Relaxed structures from a DFT study of Se on Si's site at the 90° Shockley partial in Si (Fd-3m)

They can include metastable forms and reference structures, such as a clean host or a free molecule. Learned potentials proposed many of the starting structures, and made any amorphous part.

The defect in the dipole's cell (SeSi575, charge +1, net moment 1 μB), relaxed in r2SCAN:
576
Lattice="18.8433 -18.9121 -0.0004 21.0148 18.9121 -0.0003 0 0 15.3992" pbc="T T T"
Si 16.441 -13.004 0.042
Si 23.085 -12.982 0.044
Si 18.661 -12.211 0.038
Si 25.258 -12.142 0.04
Si 11.928 -9.856 0.03
Si 18.632 -9.849 -0.002
Si 7.474 -6.65 0.047
Si 9.706 -5.788 0.044
Si 35.836 0.379 0.005
Si 30.669 3.443 0.021
Si 30.696 5.839 0.019
Si 32.939 6.652 0.04
Si 26.249 9.064 0.001
Si 28.488 9.865 0.029
Si 15.177 12.154 0.03
Si 21.762 12.205 0.028
Si 17.363 12.951 0.008
Si 23.974 12.999 0.041
Si 21.008 -16.148 0.094
Si 16.542 -15.366 0.084
Si 9.697 -3.371 0.065
Si 31.886 -2.934 0.082
Si 5.074 -2.745 0.101
Si 35.339 2.718 0.096
Si 8.642 2.9 0.128
Si 4.341 3.575 0.098
Si 23.881 15.358 0.08
Si 19.466 16.129 0.07
Si 38.044 -0.428 0.151
Si 2.489 0.407 0.18
Si 4.744 -0.39 0.253
Si 32.29 -0.68 0.489
Si 9.089 0.622 0.529
Si 11.357 0.629 1.424
Se 34.471 -0.587 1.724
Si 15.74 -0.398 1.694
Si 28.929 -0.428 1.741
Si 24.665 0.405 1.725
Si 13.148 -3.476 1.823
Si 19.893 -3.55 1.835
Si 26.471 -3.539 1.844
Si 15.447 -2.744 1.822
Si 22.13 -2.739 1.831
Si 22.403 -0.388 1.767
Si 18 0.392 1.761
Si 18.277 2.741 1.821
Si 24.952 2.753 1.838
Si 11.771 2.911 1.785
Si 20.512 3.548 1.836
Si 27.245 3.497 1.849
Si 13.985 3.596 1.806
Si 14.048 5.936 1.846
Si 15.267 -9.877 1.925
Si 21.949 -9.837 1.92
Si 28.516 -9.793 1.871
Si 17.505 -9.08 1.917
Si 24.147 -9.022 1.914
Si 30.729 -6.779 1.868
Si 17.547 -6.71 1.877
Si 24.176 -6.674 1.879
Si 13.083 -5.857 1.878
Si 19.782 -5.911 1.872
Si 26.385 -5.887 1.864
Si 35.028 -2.94 1.929
Si 28.689 -2.786 1.869
Si 20.624 5.907 1.871
Si 27.321 5.875 1.89
Si 16.255 6.697 1.869
Si 22.856 6.701 1.882
Si 9.682 6.803 1.863
Si 16.282 9.04 1.908
Si 22.896 9.063 1.917
Si 11.898 9.814 1.867
Si 18.478 9.846 1.913
Si 25.126 9.851 1.93
Si 18.451 12.201 1.948
Si 17.693 -16.145 2.011
Si 19.892 -15.348 2.011
Si 19.784 -12.993 1.967
Si 15.27 -12.264 1.958
Si 21.982 -12.193 1.962
Si 10.809 -9.029 1.953
Si 10.826 -6.623 1.956
Si 32.923 -6.023 1.976
Si 6.32 -5.883 1.978
Si 6.249 -3.511 2.014
Si 8.47 -2.647 2.026
Si 31.711 2.652 2.007
Si 5.436 2.771 2.034
Si 34.059 3.373 2.004
Si 7.564 3.665 2.04
Si 34.047 5.798 1.967
Si 7.504 5.996 1.97
Si 29.579 6.641 1.954
Si 29.601 9.042 1.955
Si 25.109 12.22 1.962
Si 20.65 12.99 1.961
Si 20.557 15.342 2.003
Si 22.746 16.151 2.013
Si 32.85 -3.697 2.052
Si 1.425 -0.402 2.101
Si 39.033 0.412 2.092
Si 31.115 0.349 2.22
Si 5.809 0.424 2.203
Si 8.088 -0.31 2.388
Si 12.373 -0.305 3.419
Si 14.666 0.404 3.595
Si 27.814 0.372 3.628
Si 12.026 -2.647 3.74
Si 19.075 -0.404 3.693
Si 25.599 -0.393 3.701
Si 21.328 0.406 3.703
Si 14.991 2.748 3.723
Si 17.213 3.535 3.75
Si 10.77 3.762 3.736
Si 18.626 -9.854 3.845
Si 25.221 -9.822 3.842
Si 14.159 -9.061 3.844
Si 20.842 -9.057 3.839
Si 27.418 -9.046 3.799
Si 14.194 -6.677 3.805
Si 20.874 -6.699 3.802
Si 27.42 -6.727 3.788
Si 29.639 -6.053 3.788
Si 16.447 -5.91 3.796
Si 23.087 -5.893 3.798
Si 29.649 -3.748 3.779
Si 16.548 -3.545 3.753
Si 23.183 -3.539 3.764
Si 18.809 -2.756 3.756
Si 25.399 -2.746 3.757
Si 28.305 2.696 3.812
Si 21.595 2.758 3.759
Si 23.852 3.551 3.768
Si 17.319 5.891 3.789
Si 23.96 5.913 3.804
Si 10.775 6.067 3.776
Si 12.994 6.745 3.775
Si 19.533 6.695 3.799
Si 26.212 6.686 3.82
Si 12.997 9.067 3.796
Si 19.571 9.053 3.834
Si 15.201 9.825 3.84
Si 21.785 9.846 3.846
Si 21.004 -16.152 3.945
Si 16.525 -15.369 3.917
Si 16.435 -13.008 3.884
Si 23.079 -12.99 3.893
Si 18.654 -12.215 3.883
Si 25.251 -12.155 3.888
Si 11.922 -9.865 3.872
Si 7.476 -6.652 3.897
Si 9.707 -5.789 3.893
Si 9.699 -3.372 3.914
Si 35.319 2.722 3.933
Si 4.337 3.57 3.947
Si 30.678 5.825 3.91
Si 32.927 6.639 3.889
Si 26.249 9.064 3.851
Si 28.489 9.863 3.881
Si 15.176 12.157 3.896
Si 21.761 12.205 3.883
Si 17.34 13.011 3.866
Si 23.974 12.998 3.892
Si 17.263 15.381 3.933
Si 23.88 15.357 3.932
Si 19.446 16.156 3.931
Si 31.769 -2.867 3.983
Si 5.074 -2.746 3.951
Si 37.942 -0.41 4.001
Si 2.489 0.404 4.032
Si 8.645 2.9 3.977
Si 30.636 3.425 3.951
Si 4.745 -0.391 4.103
Si 35.72 0.42 4.184
Si 31.183 -0.616 4.395
Si 9.094 0.622 4.377
Si 11.361 0.63 5.273
Si 28.965 -0.64 5.366
Si 15.74 -0.398 5.545
Si 18.002 0.39 5.614
Si 24.584 0.422 5.635
Si 11.771 2.913 5.635
Si 28.516 -9.794 5.721
Si 30.732 -6.787 5.722
Si 17.553 -6.698 5.727
Si 24.149 -6.704 5.727
Si 13.084 -5.859 5.726
Si 19.785 -5.906 5.724
Si 26.352 -5.94 5.71
Si 26.399 -3.608 5.685
Si 13.149 -3.477 5.673
Si 19.89 -3.547 5.689
Si 28.606 -2.926 5.674
Si 15.448 -2.745 5.672
Si 22.123 -2.74 5.688
Si 22.353 -0.386 5.652
Si 18.277 2.739 5.672
Si 24.928 2.764 5.706
Si 20.511 3.547 5.688
Si 27.216 3.522 5.733
Si 13.985 3.597 5.655
Si 14.047 5.937 5.695
Si 20.624 5.905 5.72
Si 16.255 6.697 5.719
Si 22.856 6.7 5.734
Si 9.682 6.802 5.713
Si 11.9 9.81 5.722
Si 13.078 -13.024 5.819
Si 19.774 -13 5.814
Si 15.306 -12.218 5.807
Si 21.973 -12.204 5.81
Si 21.936 -9.851 5.769
Si 15.287 -9.847 5.774
Si 17.519 -9.062 5.766
Si 10.81 -9.032 5.802
Si 24.131 -9.045 5.763
Si 10.828 -6.626 5.804
Si 32.91 -5.98 5.813
Si 6.322 -5.884 5.827
Si 27.311 5.892 5.756
Si 7.504 5.996 5.819
Si 29.571 6.65 5.825
Si 16.281 9.04 5.759
Si 29.599 9.047 5.813
Si 22.897 9.061 5.767
Si 18.473 9.856 5.756
Si 25.127 9.851 5.781
Si 18.443 12.214 5.791
Si 25.111 12.22 5.811
Si 20.644 13 5.808
Si 17.675 -16.15 5.85
Si 19.877 -15.355 5.856
Si 32.854 -3.646 5.886
Si 6.253 -3.512 5.862
Si 34.98 -2.759 5.864
Si 8.473 -2.648 5.874
Si 1.413 -0.402 5.943
Si 39.009 0.406 5.925
Si 31.925 2.682 5.869
Si 5.438 2.771 5.881
Si 34.157 3.516 5.851
Si 7.565 3.665 5.889
Si 20.548 15.355 5.855
Si 22.742 16.153 5.861
Si 34.571 -0.426 6.02
Si 5.817 0.426 6.047
Si 8.094 -0.31 6.235
Si 32.288 0.345 6.195
Si 12.373 -0.305 7.269
Si 28.011 0.318 7.348
Si 14.666 0.405 7.446
Si 25.722 -0.397 7.493
Si 27.419 -6.73 7.638
Si 29.639 -6.052 7.638
Si 16.449 -5.906 7.648
Si 23.092 -5.89 7.649
Si 29.642 -3.749 7.612
Si 16.547 -3.543 7.606
Si 23.19 -3.534 7.617
Si 18.807 -2.755 7.611
Si 25.41 -2.743 7.602
Si 12.028 -2.648 7.59
Si 19.059 -0.403 7.559
Si 21.302 0.41 7.58
Si 14.989 2.75 7.574
Si 28.374 2.664 7.616
Si 21.587 2.76 7.618
Si 17.213 3.532 7.599
Si 23.842 3.559 7.633
Si 10.768 3.76 7.586
Si 17.319 5.888 7.637
Si 10.774 6.066 7.627
Si 12.993 6.741 7.626
Si 19.531 6.696 7.645
Si 12.997 9.061 7.648
Si 16.448 -12.993 7.737
Si 23.078 -12.991 7.741
Si 18.664 -12.205 7.734
Si 25.251 -12.157 7.737
Si 11.925 -9.851 7.727
Si 18.632 -9.845 7.696
Si 25.22 -9.824 7.692
Si 14.165 -9.053 7.695
Si 20.847 -9.052 7.69
Si 27.417 -9.049 7.65
Si 14.196 -6.671 7.657
Si 20.878 -6.694 7.654
Si 7.476 -6.648 7.75
Si 9.708 -5.789 7.743
Si 30.705 5.803 7.749
Si 23.956 5.919 7.662
Si 26.206 6.696 7.681
Si 32.94 6.662 7.742
Si 19.57 9.055 7.676
Si 26.248 9.071 7.707
Si 15.195 9.833 7.683
Si 21.785 9.848 7.693
Si 28.488 9.868 7.736
Si 15.168 12.168 7.728
Si 21.761 12.206 7.726
Si 17.343 12.996 7.723
Si 23.974 13 7.738
Si 21.004 -16.151 7.787
Si 16.545 -15.353 7.771
Si 9.7 -3.372 7.763
Si 31.769 -2.878 7.822
Si 5.077 -2.744 7.796
Si 37.936 -0.399 7.85
Si 35.346 2.754 7.782
Si 8.643 2.9 7.827
Si 30.708 3.386 7.773
Si 4.337 3.57 7.794
Si 17.252 15.347 7.767
Si 23.884 15.358 7.775
Si 19.426 16.159 7.779
Si 4.753 -0.389 7.943
Si 2.501 0.408 7.863
Si 35.669 0.399 7.898
Si 31.323 -0.597 8.224
Si 9.092 0.622 8.227
Si 11.358 0.629 9.123
Si 29.067 -0.608 9.182
Si 15.735 -0.398 9.402
Si 24.673 0.407 9.445
Si 26.432 -3.582 9.529
Si 13.148 -3.475 9.525
Si 19.897 -3.543 9.541
Si 28.648 -2.892 9.515
Si 15.447 -2.744 9.525
Si 22.132 -2.735 9.539
Si 22.409 -0.386 9.485
Si 17.994 0.392 9.476
Si 18.272 2.741 9.525
Si 24.961 2.754 9.541
Si 11.77 2.912 9.486
Si 27.262 3.492 9.549
Si 13.983 3.598 9.507
Si 20.504 3.55 9.542
Si 14.045 5.938 9.549
Si 15.292 -9.839 9.625
Si 21.945 -9.842 9.62
Si 28.516 -9.795 9.573
Si 17.524 -9.056 9.617
Si 24.141 -9.035 9.613
Si 30.736 -6.786 9.572
Si 17.558 -6.693 9.579
Si 24.163 -6.691 9.578
Si 13.085 -5.856 9.578
Si 19.791 -5.902 9.575
Si 26.369 -5.921 9.559
Si 20.62 5.908 9.57
Si 27.329 5.872 9.591
Si 16.254 6.695 9.564
Si 22.85 6.705 9.586
Si 9.681 6.801 9.564
Si 16.282 9.037 9.597
Si 22.895 9.066 9.616
Si 11.9 9.811 9.573
Si 18.478 9.842 9.605
Si 25.123 9.858 9.632
Si 18.454 12.194 9.633
Si 17.698 -16.141 9.699
Si 19.894 -15.346 9.705
Si 13.087 -13.014 9.67
Si 19.785 -12.991 9.664
Si 15.315 -12.21 9.658
Si 21.982 -12.196 9.661
Si 10.812 -9.026 9.655
Si 10.827 -6.621 9.657
Si 32.917 -5.984 9.658
Si 6.319 -5.877 9.676
Si 32.863 -3.652 9.724
Si 6.251 -3.507 9.711
Si 34.995 -2.765 9.696
Si 8.472 -2.647 9.724
Si 39.059 0.415 9.741
Si 31.956 2.658 9.725
Si 5.434 2.771 9.731
Si 34.175 3.528 9.696
Si 7.562 3.664 9.74
Si 7.502 5.995 9.669
Si 29.588 6.635 9.662
Si 29.606 9.04 9.659
Si 25.109 12.225 9.661
Si 20.649 12.995 9.652
Si 20.556 15.35 9.686
Si 22.748 16.152 9.703
Si 1.44 -0.4 9.773
Si 34.624 -0.42 9.84
Si 5.812 0.425 9.897
Si 8.09 -0.309 10.086
Si 32.349 0.32 10.087
Si 12.367 -0.305 11.121
Si 28.074 0.325 11.194
Si 25.773 -0.391 11.339
Si 14.658 0.404 11.298
Si 25.432 -2.733 11.449
Si 12.024 -2.648 11.441
Si 19.085 -0.402 11.403
Si 21.344 0.407 11.417
Si 14.987 2.748 11.424
Si 10.768 3.761 11.437
Si 18.64 -9.838 11.547
Si 25.224 -9.819 11.543
Si 14.168 -9.049 11.547
Si 20.855 -9.045 11.541
Si 27.421 -9.042 11.501
Si 14.198 -6.668 11.508
Si 20.887 -6.687 11.505
Si 27.427 -6.721 11.488
Si 29.646 -6.041 11.487
Si 16.452 -5.904 11.499
Si 23.103 -5.882 11.499
Si 29.658 -3.736 11.463
Si 16.551 -3.541 11.457
Si 23.208 -3.525 11.465
Si 18.814 -2.753 11.462
Si 28.394 2.671 11.465
Si 21.598 2.76 11.46
Si 17.208 3.537 11.451
Si 23.856 3.55 11.467
Si 17.316 5.893 11.487
Si 23.961 5.913 11.503
Si 10.773 6.067 11.478
Si 12.99 6.748 11.48
Si 19.531 6.693 11.497
Si 26.212 6.687 11.514
Si 19.573 9.048 11.526
Si 12.994 9.071 11.503
Si 26.249 9.066 11.549
Si 15.201 9.817 11.526
Si 21.785 9.848 11.544
Si 21.004 -16.149 11.641
Si 16.566 -15.34 11.621
Si 16.461 -12.982 11.587
Si 23.079 -12.988 11.594
Si 18.675 -12.197 11.584
Si 25.252 -12.153 11.589
Si 11.929 -9.849 11.579
Si 7.474 -6.646 11.595
Si 9.706 -5.788 11.594
Si 9.697 -3.371 11.615
Si 5.077 -2.744 11.647
Si 35.809 0.429 11.634
Si 35.373 2.769 11.62
Si 30.729 3.386 11.616
Si 4.337 3.572 11.647
Si 30.715 5.804 11.597
Si 32.948 6.663 11.594
Si 28.487 9.871 11.576
Si 15.185 12.145 11.56
Si 21.763 12.206 11.573
Si 17.358 12.977 11.561
Si 23.974 13.001 11.589
Si 17.281 15.325 11.583
Si 23.884 15.36 11.624
Si 19.449 16.15 11.612
Si 31.797 -2.896 11.672
Si 38.025 -0.401 11.666
Si 2.494 0.407 11.715
Si 8.641 2.901 11.678
Si 4.748 -0.389 11.797
Si 31.379 -0.621 12.114
Si 9.087 0.623 12.079
Si 11.354 0.629 12.975
Si 29.123 -0.588 13.054
Si 15.738 -0.398 13.245
Si 22.436 -0.384 13.336
Si 17.999 0.392 13.313
Si 24.712 0.405 13.298
Si 11.769 2.911 13.335
Si 28.518 -9.787 13.425
Si 30.735 -6.758 13.433
Si 17.561 -6.691 13.429
Si 24.171 -6.684 13.429
Si 13.084 -5.857 13.428
Si 19.795 -5.899 13.425
Si 26.379 -5.909 13.411
Si 26.448 -3.571 13.382
Si 13.147 -3.476 13.374
Si 19.906 -3.54 13.39
Si 28.662 -2.863 13.361
Si 15.446 -2.744 13.373
Si 22.145 -2.732 13.388
Si 18.277 2.742 13.371
Si 24.96 2.756 13.385
Si 20.511 3.549 13.387
Si 27.249 3.502 13.382
Si 13.982 3.596 13.356
Si 14.046 5.935 13.396
Si 20.623 5.907 13.42
Si 27.323 5.879 13.433
Si 16.253 6.698 13.417
Si 22.855 6.701 13.431
Si 9.682 6.807 13.416
Si 11.897 9.831 13.43
Si 13.1 -13.013 13.522
Si 19.783 -12.992 13.517
Si 15.323 -12.206 13.508
Si 21.982 -12.194 13.514
Si 15.295 -9.836 13.476
Si 21.947 -9.84 13.472
Si 17.527 -9.054 13.467
Si 10.812 -9.028 13.505
Si 24.144 -9.029 13.464
Si 10.827 -6.622 13.508
Si 32.94 -6.025 13.493
Si 6.319 -5.882 13.526
Si 32.915 -3.708 13.541
Si 35.033 -2.793 13.5
Si 34.789 -0.431 13.519
Si 34.197 3.527 13.547
Si 7.505 5.999 13.52
Si 29.576 6.657 13.492
Si 16.281 9.04 13.452
Si 22.896 9.063 13.465
Si 29.6 9.053 13.499
Si 18.481 9.833 13.455
Si 25.126 9.851 13.478
Si 18.46 12.181 13.476
Si 25.109 12.221 13.51
Si 20.652 12.99 13.503
Si 20.564 15.344 13.53
Si 17.692 -16.144 13.559
Si 19.89 -15.347 13.562
Si 6.249 -3.51 13.562
Si 8.469 -2.647 13.575
Si 1.44 -0.399 13.636
Si 39.055 0.412 13.605
Si 31.978 2.685 13.575
Si 5.436 2.773 13.583
Si 7.564 3.667 13.591
Si 22.752 16.152 13.556
Si 5.806 0.426 13.751
Si 32.594 0.377 13.813
Si 8.085 -0.31 13.938
Si 12.37 -0.305 14.969
Si 28.14 0.342 15.081
Si 14.663 0.404 15.144
Si 19.076 -0.403 15.242
Si 25.813 -0.393 15.202
Si 21.33 0.407 15.249
Si 27.45 -6.686 15.342
Si 29.665 -5.957 15.349
Si 16.449 -5.907 15.347
Si 23.102 -5.881 15.349
Si 29.675 -3.619 15.338
Si 16.549 -3.543 15.304
Si 23.215 -3.524 15.316
Si 18.81 -2.754 15.306
Si 25.445 -2.73 15.305
Si 12.025 -2.647 15.29
Si 14.99 2.749 15.272
Si 28.367 2.698 15.3
Si 21.598 2.759 15.308
Si 17.212 3.536 15.299
Si 23.857 3.55 15.315
Si 10.768 3.76 15.286
Si 17.319 5.892 15.338
Si 10.774 6.065 15.326
Si 12.993 6.741 15.325
Si 19.533 6.695 15.349
Si 12.998 9.062 15.346
Si 25.235 -9.803 15.393
Si 14.164 -9.055 15.396
Si 20.849 -9.05 15.391
Si 27.434 -9.016 15.352
Si 14.196 -6.672 15.358
Si 20.885 -6.691 15.354
Si 23.961 5.913 15.352
Si 26.212 6.684 15.365
Si 19.571 9.053 15.382
Si 15.2 9.822 15.386
Si 21.786 9.846 15.394
Si 17.303 15.296 15.395
